crystal & symmetry & case & theory & result \\
\hline
NiAl4 & I4/m & -2.4% biaxial strain in the (001) plane & PET-OMat-S (machine-learned potential) & E$_{strain}$ 8.605 meV per atom; mean in-plane stress σ$_{∥}$ (positive = tensile) -4.137 GPa \\
hexagonal Ag$_{3}$Sn & P6$_{3}$/mmc, no. 194 & -1.6% biaxial strain in the (10-10) plane & PET-OMat-S (machine-learned potential) & E$_{strain}$ 2.488 meV per atom; mean in-plane stress σ$_{∥}$ (positive = tensile) -1.263 GPa \\
cubic TaMo$_{15}$ & Pm$\bar{3}$m, no. 221 & +1.5% biaxial strain in the (001) plane & EAM (force field) & E$_{strain}$ 10.45 meV per atom; mean in-plane stress σ$_{∥}$ (positive = tensile) 6.977 GPa \\
Ir2CuAl4 & R-3m & +1% biaxial strain in the (0001) plane & PET-OMAD-S (machine-learned potential) & E$_{strain}$ 2.802 meV per atom; mean in-plane stress σ$_{∥}$ (positive = tensile) 3.063 GPa \\
cubic Hf$_{2}$Co$_{6}$B & Fm$\bar{3}$m, no. 225 & +1.5% biaxial strain in the (001) plane & WC & E$_{strain}$ 4.777 meV per atom; mean in-plane stress σ$_{∥}$ (positive = tensile) 4.673 GPa \\
tetragonal Ta$_{4}$Os$_{2}$NiPdSn$_{4}$ & I$\bar{4}$, no. 82 & +3% biaxial strain in the (001) plane & r²SCAN & E$_{strain}$ 28.89 meV per atom; mean in-plane stress σ$_{∥}$ (positive = tensile) 7.705 GPa \\
monoclinic Ag$_{2}$CdGeSe$_{3}$Te & Cm, no. 8 & +1% uniaxial strain along [100], other dimensions held & SOGGA & E$_{strain}$ 0.615 meV per atom; axial stress under uniaxial loading (tensile positive) 0.774 GPa \\
triclinic C$_{8}$H$_{12}$N$_{4}$ & P$\bar{1}$, no. 2 & -2.4% uniaxial strain along [001] & rVV10 & E$_{strain}$ 0.152 meV per atom; axial stress under uniaxial loading (tensile positive) -0.227 GPa \\
V8Ga4BC3 & R3m & +1.6% biaxial strain in the (0001) plane, other dimensions held & PET-MAD-S 1.6 (machine-learned potential) & E$_{strain}$ 6.242 meV per atom; mean in-plane stress σ$_{∥}$ (positive = tensile) 5.002 GPa \\
tetragonal HfTiRh$_{6}$ & P4/mmm, no. 123 & -1.2% biaxial strain in the (001) plane & PET-MAD-S 1.6 (machine-learned potential) & E$_{strain}$ 4.421 meV per atom; mean in-plane stress σ$_{∥}$ (positive = tensile) -4.141 GPa \\
trigonal La$_{2}$STeH$_{2}$ & P$\bar{3}$m1, no. 164 & +3% uniaxial strain along [1-100], other dimensions held & GGA-PBEsol & E$_{strain}$ 7.664 meV per atom; axial stress under uniaxial loading (tensile positive) 4.073 GPa \\
monoclinic C$_{13}$H$_{11}$Br$_{2}$N$_{2}$Sb & Cm, no. 8 & +2% biaxial strain in the (001) plane, other dimensions held & GGA-PBEsol & E$_{strain}$ 0.461 meV per atom; mean in-plane stress σ$_{∥}$ (positive = tensile) 0.245 GPa \\
AgAu7CuSn2 & Cm & -0.75% uniaxial strain along [100] & PET-OMat-S (machine-learned potential) & E$_{strain}$ 0.112 meV per atom; axial stress under uniaxial loading (tensile positive) -0.241 GPa \\
trigonal Hg$_{3}$ZnS$_{2}$Te$_{2}$ & P3m1, no. 156 & +2.4% biaxial strain in the (0001) plane & OFR2 & E$_{strain}$ 7.933 meV per atom; mean in-plane stress σ$_{∥}$ (positive = tensile) 1.884 GPa \\
Ba6Bi3N2 & I4/mmm & -2% uniaxial strain along [110] & PET-MAD-S 1.6 (machine-learned potential) & E$_{strain}$ 2.445 meV per atom; axial stress under uniaxial loading (tensile positive) -1.051 GPa \\
zinc-blende magnesium telluride & - & +1% biaxial strain in the (110) plane & BLYP & E$_{strain}$ 1.427 meV per atom; mean in-plane stress σ$_{∥}$ (positive = tensile) 0.586 GPa \\